Simulation summary

formula; functional; remark; log10 of the forward rate constant in s⁻¹ (200 °C, per site at unit coverages); log10 of the forward rate constant in s⁻¹ (300 °C, per site at unit coverages); log10 of the forward rate constant in s⁻¹ (400 °C, per site at unit coverages); log10 of the backward rate constant in s⁻¹ (300 °C, per site at unit coverages)
CCHCHCHCHCC* + O* -> CCHCHCCHCC* + OH* on Ru (10-15); harmonic transition-state theory on optB88-vdW//rev-vdW-DF2; "the same calculation in rev-vdW-DF2 missed its lab check on barriers; the barrier may be far too high, as the path may not begin at the reactant's lowest pose"; -2.3; 0.5; 2.5; 0.2